Simulation summary

rhombohedral Ag₂TeF₆ [R-3]; HSE12; theoretical electronic band gap 4.43 eV
trigonal Hf₂ZrS₄Te₂ [P3m1], under an applied pressure of 4 GPa; optB88-vdW; density of states N(E) averaged over approximately E_F ± 0.2 eV 0.273 states/eV per atom